DFT results

Cu3Sb2 (space group P3) by r²SCAN+rVV10 -> ρ 7.60 g cm⁻³, ΔE vs. competing phases 24 meV per atom, E_coh per atom 3.57 eV atom⁻¹, DOS(E_F) 0.27 per eV per atom